{"compound": "β-Ga2O3", "space_group": "C2/m", "system": "Li on Ga's site next to Sn on Ga's site, charge -1, on the Ga site with 6 O at 1.94 to 2.07 Å", "method": "r²SCAN", "remark": "such values missed their lab check, which had only other elements", "initial-state Ga 2p binding-energy shift from the perfect crystal (one atom 2.8 Å from the defect's centre) [eV]": -0.44, "initial-state Ga 2p binding-energy shift from the perfect crystal (one atom 4.0 Å from the defect's centre) [eV]": -0.63, "initial-state Ga 2p binding-energy shift from the perfect crystal (one atom 4.4 Å from the defect's centre) [eV]": -0.73, "initial-state Ga 2p binding-energy shift from the perfect crystal (one atom 4.7 Å from the defect's centre) [eV]": -0.05}